At the r2SCAN meta-GGA level, Ge2 Rh3 Y1 (#191) shows a formation energy of -0.86 eV atom⁻¹.
According to r2SCAN+rVV10, BaCeAuSe3 (Cmcm) has a formation energy of -1.76 eV atom⁻¹.
According to r2SCAN+rVV10, CsPrTiS4 (P21/m) has a formation energy of -1.89 eV atom⁻¹.
At the r2SCAN meta-GGA level, Al1 Ca2 Ni2 (#15) shows a formation energy of -0.29 eV atom⁻¹.
According to r2SCAN meta-GGA, La1 Rh1 Y2 (#63) has a formation energy of -0.47 eV atom⁻¹.
According to r2SCAN meta-GGA, Ag7 Rh1 (#225) has a formation energy of 0.08 eV atom⁻¹.
At the r2SCAN meta-GGA level, Mn4 Nb3 Ti1 (#123) shows a formation energy of -0.01 eV atom⁻¹.
At the r2SCAN+rVV10 level, BaMg2As2 (Fddd) shows a formation energy of -1.09 eV atom⁻¹.
According to r2SCAN+rVV10, K2 S3 Sb2 Se1 (#1) has a formation energy of -0.85 eV atom⁻¹.
According to r2SCAN meta-GGA, NiPt3B2 (C2/m) has a formation energy of -0.28 eV atom⁻¹.
According to r2SCAN meta-GGA, Al5 Mn1 (#189) has a formation energy of -0.09 eV atom⁻¹.
According to r2SCAN+rVV10, K$_{3}$CmBr$_{6}$ (#14) has a formation energy of -2.02 eV atom⁻¹.